DFT results

monoclinic FrRbK2BrCl3 [Pm, no. 6] by MS1 -> energy of mixing from FrRbK2Cl4 and FrRbK2Br4 in the P2/m structure 1.826 meV/atom
monoclinic FrRbK2Br2Cl2 [P2/m, no. 10] by MS1 -> energy of mixing from FrRbK2Cl4 and FrRbK2Br4 in the P2/m structure 4.829 meV/atom